{"formula": "(111)-oriented La5Si3N9 surface", "sg": "Cmce, #64", "case": "terminated by N over N (out of SiN), Si, a half layer of N, Si (out of SiN), LaN, N, N and La, from the bulk band edges", "xc": "r²SCAN", "CBM depth below vacuum [eV]": 1.72}
{"formula": "(001)-oriented SrGe2B2O8 surface", "sg": "Pnma, #62", "case": "terminated by Ge2O2 over O, from the bulk band edges", "xc": "HSE", "CBM depth below vacuum [eV]": 2.79}